Calculated properties

## zirconium manganese silicide Zr₂MnSi₂ (No. 12)
HSE03 results
density of states within about 0.2 eV of the Fermi level: 0.507 states/eV per atom

## Ru-Pt compound Ru₅Pt₄ (No. 139)
hybrid DFT (HSE06) results
volume: 14.0 Å³/atom

## HfSi₃C₄ (No. 38), Pm order
GFN1-xTB (tight binding) results
energy relative to the Amm2 order: 0.009 meV/atom

## hafnium tantalum selenide HfTaSe₄ (No. 164), +0.5% biaxial strain in the (0001) plane
rev-vdW-DF2 results
density of states within about 0.2 eV of the Fermi level: 0.421 states/eV per atom
energy relative to the unstrained cell: 0.441 meV/atom
mean in-plane stress, positive in tension: 0.705 GPa

## Ba3Ag3Cd2GaGe6 (F222)
SCAN+rVV10 results
calculated band gap: 0.00 eV

## vanadium molybdenum sulfide VMoS₄ (No. 12)
HSE06+D3(BJ) results
calculated band gap: 0.00 eV

## Y₄SiGeTe₂ (No. 65)
DFT (r2SCAN) results
density of states within about 0.2 eV of the Fermi level: 0.213 states/eV per atom

## AsCu3 (Pm-3m)
DFT (PBEsol) results
calculated band gap: 0.00 eV

## PTeF3 (Pmn21), at 8 GPa
DFT (LDA) results
calculated band gap: 1.74 eV

## SnTiSSe₃ (No. 6)
r²SCAN+rVV10 results
formation energy: -0.87 eV/atom

## manganese platinum antimonide MnPt₅Sb (No. 123)
MACE-MPA-0 (machine-learned potential) results
shear modulus (Hill average): 61.76 GPa
Young's modulus (Hill average): 167.1 GPa
elastic constant C11: 245.3 GPa
elastic constant C12: 162.2 GPa
elastic constant C13: 156.6 GPa
elastic constant C33: 256.8 GPa

## Ti-Ta-Al compound TiTa₂Al₂ (No. 127)
PBEsol+DMFT results
calculated band gap: 0.00 eV

## lanthanum nickel zinc antimonide La₂Ni₃ZnSb₄ (No. 115)
SOGGA results
formation energy: -0.69 eV/atom

## platinum cobalt germanide PtCo₂Ge₄ (No. 166)
r²SCAN+rVV10 results
formation energy: -0.17 eV/atom

## CrP₂Se₆ (No. 146), +3% biaxial strain in the (0001) plane
GAM results
density of states within about 0.2 eV of the Fermi level: 0.548 states/eV per atom
spin polarisation near the Fermi level: 88.92 %
largest spin moment on one atom: 3.084 μB

## Eu₃Sn₂Se₂Te₃ (No. 12)
DFT (PBEsol) results
elastic Debye temperature: 208.2 K

## Hf2SnS2Se4 (P3m1)
rev-vdW-DF2 results
volume: 24.3 Å³/atom

## tungsten aluminum oxide WAlO₄ (No. 65), +1.5% uniaxial strain along [010]
DFT (r2SCAN) results
longest distance from Al to its first shell of neighbours: 1.930 Å
mean transverse strain: -0.296 %

## Mn-Pd-Bi compound MnPd₅Bi (No. 123), spins up-up-down
DFT (PBEsol) results
largest spin moment on one atom: 3.915 μB
density of states within about 0.4 eV of the Fermi level: 0.541 states/eV per atom
spin polarisation near the Fermi level: 7.00 %

## Ta₂MoS₄Se₂ (No. 187), +1.5% biaxial strain in the (0001) plane
hybrid DFT (HSE06) results
calculated band gap: 0.00 eV

## Ti-Rh-Zn-Cu compound Ti₂Rh₂ZnCu (No. 12)
MS2 results
density of states within about 0.2 eV of the Fermi level: 0.650 states/eV per atom

## C5H6N2O5 (P-1), +2.4% biaxial strain in the (001) plane
r²SCAN+rVV10 results
remark: doubtful
mean electron effective mass: 5.87 m_e

## barium lanthanum tantalum oxide Ba₂LaTaO₆ (No. 12), -1% uniaxial strain along [100]
DFT (PBEsol) results
calculated band gap: 3.55 eV

## C₂₀H₁₆Br₂ (No. 2), +1.6% biaxial strain in the (001) plane
rVV10 results
remark: doubtful
mean electron effective mass: 1.69 m_e